Formula & System & Theory & Bader charge of the Se atom (defect charge +6) [e] & Bader charge of the Se atom (defect charge +4) [e] & Bader charge of the Se atom (defect charge +2) [e] & Bader charge of the Se atom (defect charge 0) [e] \\
\hline
α-MoO$_3$ & Se substituting for O, 4c site, 1-fold coordinated by molybdenum, average site–Mo distance 1.67 Å & r2SCAN+rVV10 & 2.18 & 1.23 & 0.57 & -0.10 \\